## ordered Zn0.8Hg0.2Se0.2Te0.8 (space group I-4)
HSE06 results
calculated band-gap energy: 1.63 eV